Task: estimate the LDA result for orthorhombic Ga<sub>5</sub>AlP<sub>4</sub>Sb<sub>2</sub> in Pmm2 (+1.5% (001) biaxial strain).
Answer: calculated smallest valence-to-conduction band gap at the same k-point 0.288 eV

Task: estimate the PBEsol result for MgTaCu2 in Pmmm (remark: without LO-TO splitting).
Answer: highest phonon wavenumber at q = 0 (without LO–TO splitting) 263 1/cm

Q: What does r2SCAN give for orthorhombic NbW<sub>2</sub>Mo<sub>9</sub> in Immm (+1.5% (010) biaxial strain) (remark: without LO-TO splitting)?
A: The highest phonon wavenumber at q = 0 (without LO–TO splitting) is 269 1/cm.

Q: What does HSE06 give for tetragonal CSi<sub>9</sub> in I-4?
A: The calculated VBM–CBM gap is 1.4 eV.